DFT results

When monoclinic Bi4 Ni3 (space group No. 12) is calculated with r2SCAN, the states at Fermi level with spin-orbit coupling is 0.60 per eV per atom.

When orthorhombic La1 Rh5 Sn2 (space group No. 71) is calculated with r2SCAN, the states at Fermi level with spin-orbit coupling is 0.69 per eV per atom.

We ran r2SCAN on orthorhombic Al2 Mg1 Pd1 Pt2 Zr3 (space group No. 38) and found that its states at Fermi level with spin-orbit coupling is 0.53 per eV per atom.

We ran r2SCAN on Ta2Mn3Ni (space group R-3m) and found that its states at Fermi level with spin-orbit coupling is 0.89 per eV per atom and its cohesive energy with spin-orbit coupling is 5.01 eV/atom.

We ran r2SCAN on cubic Ga1 Hf1 Ni1 Rh1 (space group No. 216) and found that its states at Fermi level with spin-orbit coupling is 0.39 per eV per atom.

We ran r2SCAN on rhombohedral Au2 In2 Pd1 (space group No. 166) and found that its states at Fermi level with spin-orbit coupling is 0.26 per eV per atom.

When orthorhombic Cu3 Hf4 Rh1 (space group No. 47) is calculated with r2SCAN, the states at Fermi level with spin-orbit coupling is 0.84 per eV per atom and the cohesive energy with spin-orbit coupling is 5.44 eV/atom.

We ran r2SCAN on monoclinic Bi2 Rh3 Te2 (space group No. 14) and found that its states at Fermi level with spin-orbit coupling is 0.73 per eV per atom.

We ran r2SCAN on orthorhombic Ir3 Rh3 Ta2 (space group No. 47) and found that its states at Fermi level with spin-orbit coupling is 0.36 per eV per atom and its cohesive energy with spin-orbit coupling is 6.95 eV/atom.

When NaPtUSe3 (space group Cmcm) is calculated with r2SCAN, the states at Fermi level with spin-orbit coupling is 0.50 per eV per atom.

When tetragonal Ga4 In1 Ir3 Sr2 (space group No. 115) is calculated with r2SCAN, the states at Fermi level with spin-orbit coupling is 0.45 per eV per atom.

We ran r2SCAN on orthorhombic Al4 Au3 Zr2 (space group No. 64) and found that its states at Fermi level with spin-orbit coupling is 0.29 per eV per atom.

When tetragonal Ag1 As3 Pt4 Sr2 (space group No. 115) is calculated with r2SCAN, the states at Fermi level with spin-orbit coupling is 0.41 per eV per atom.

We ran r2SCAN on orthorhombic Ga1 Hf3 N1 (space group No. 63) and found that its states at Fermi level with spin-orbit coupling is 0.49 per eV per atom.

When Hf4MoGe3 (space group I4/mcm) is calculated with r2SCAN, the states at Fermi level with spin-orbit coupling is 0.36 per eV per atom.

We ran r2SCAN on orthorhombic B4 Co2 Ta1 (space group No. 71) and found that its states at Fermi level with spin-orbit coupling is 0.25 per eV per atom and its cohesive energy with spin-orbit coupling is 6.41 eV/atom.